First-principles data

A Zn atom (neighbours O at 1.92, 1.96 and 1.98 Å; H at 1.62 Å; nearest metal Zn at 2.74 Å; 1.62 Å from the defect) at interstitial H (charge -1; as H on metal; nearest metals Zn at 1.6 Å, Zn at 1.7 Å, Ga at 3.7 Å, In at 3.8 Å and Zn at 3.9 Å) in underdense amorphous InGaZnO4 of density 4.75 g/cm³ was studied in r2SCAN (remark: not checked against measurements; a learned potential made the glass; usually not the lowest form at this charge; includes a lasting rearrangement of the glass; without the cell's charged background, about 0.2 eV higher per unit of positive charge; with the core hole its sign may differ), where its Zn 1s binding energy shift in the initial-state approximation, relative to the Zn mean in the pristine film equals 0.17 eV and its Zn 1s binding energy shift without final-state effects, relative to the same atom in the absence of the defect equals 0.30 eV.